## Zn₂CaCs₂SeS₃ (No. 8)
hybrid DFT (HSE06) results
theoretical VBM–CBM gap: 3.4 eV

## TlHfS2F (P21/m), neutral Hf vacancy, 30-atom cell, from the pure elements
hybrid DFT (HSE06) results
defect formation enthalpy ΔH_f: 9.7 eV

## ZnGeO₃(100) (No. 62), 10.1 Å slab
MS-B86bl results
theoretical VBM–CBM gap: 1.9 eV

## W₂Nb₃TaHf₂Si₄ (No. 6)
DFT (PBEsol) results
volume: 16 Å³ per atom